Q: What does r²SCAN give for tetragonal TmPO₄ (thulium orthophosphate) (space group I4₁/amd) (at 300 K)?
A: The lattice thermal conductivity within one 100 nm grain (a) is 8.0 W/(m K), the lattice thermal conductivity within one 100 nm grain (b) is 8.0 W/(m K) and the lattice thermal conductivity within one 100 nm grain (c) is 9.9 W/(m K).